At the SevenNet-0 (machine-learned potential) level, substitutional Ge on the As site (GeAs) in As$_{2}$Li$_{2}$Mg$_{3}$S (space group #123) (on 1 of 8 sublattice sites) shows a substitution energy E$_{sub}$ of 1.03 eV.
At the LDA level, Al substituting for Si (site 4 of 4) in SiGe (space group Pm) (1 in 16) shows a substitution energy E$_{sub}$ of 0.51 eV.
According to PBE, substitutional Cd on the Ag site (CdAg) (site 8 of 9) in Ag$_{13}$Mg$_{3}$ (space group #99) (on 1 of 26 sublattice sites) (remark: doubtful: it includes the strain energy of another functional's geometry) has a substitution energy E$_{sub}$ of -0.03 eV.
At the PBEsol level, Cd substituting for Al (site 1 of 3) in GaAl3N4 (space group Pm) (1 in 12) shows a substitution energy E$_{sub}$ of 5.80 eV.
At the PBE level, S substituting for N (site 2 of 7) in Y3Sc2Al2N7 (space group R3m) (1 in 21) (remark: doubtful) shows a substitution energy E$_{sub}$ of 0.05 eV.
At the PBEsol level, substitutional S on the N site (SN) in C$_{3}$NZr$_{4}$ (space group #166) (on 1 of 4 sublattice sites) shows a substitution energy E$_{sub}$ of 1.51 eV.
At the PBEsol level, Te substituting for Sb in Ga2PSb (space group P3m1) (1 in 9) shows a substitution energy E$_{sub}$ of 0.07 eV.
According to LDA, substitutional Se on the S site (SeS) (next to 1 Nb and 2 W) in MoNb$_{2}$S$_{8}$W (space group #25) (on 1 of 16 sublattice sites) (remark: doubtful: it includes the strain energy of another functional's geometry) has a substitution energy E$_{sub}$ of 0.75 eV.
According to PET-MAD-S 1.6 (machine-learned potential), Ge substituting for Sb in Cu3SbSe4 (space group I-42m) (1 in 4) has a substitution energy E$_{sub}$ of -0.69 eV.
According to MACE-MPA-0 (machine-learned potential), P substituting for Si in Ge2SiC (space group P-4m2) (1 in 8) has a substitution energy E$_{sub}$ of -0.35 eV.
At the BLYP level, substitutional Cd on the Zn site (CdZn) (site 2 of 3) in Mg$_{2}$O$_{5}$Zn$_{3}$ (space group #160) (on 1 of 9 sublattice sites) (remark: doubtful: it includes the strain energy of another functional's geometry) shows a substitution energy E$_{sub}$ of 1.10 eV.
At the MACE-MPA-0 (machine-learned potential) level, substitutional Ta on the Nb site (TaNb) in rhombohedral sodium niobate (space group #161) (on 1 of 8 sublattice sites) shows a substitution energy E$_{sub}$ of -1.14 eV.
According to PBE, substitutional Cd on the Al site (CdAl) (site 1 of 2) in β-aluminum fluoride (on 1 of 6 sublattice sites) has a substitution energy E$_{sub}$ of 8.96 eV.
At the PBE+D3(BJ) level, As substituting for Sb in Sb2O5 (space group C2/c) (1 in 8) (remark: doubtful: it includes the strain energy of another functional's geometry) shows a substitution energy E$_{sub}$ of 1.40 eV.
According to r2SCAN+D3(BJ), substitutional Sb on the S site (SbS) (next to 3 Mo) in MoS$_{2}$Te$_{2}$Ti (space group #156) (on 1 of 8 sublattice sites) has a substitution energy E$_{sub}$ of 1.87 eV.
At the LDA level, substitutional O on the N site (ON) in titanium nitride (space group #194) (on 1 of 18 sublattice sites) (remark: doubtful: it includes the strain energy of another functional's geometry) shows a substitution energy E$_{sub}$ of -1.98 eV.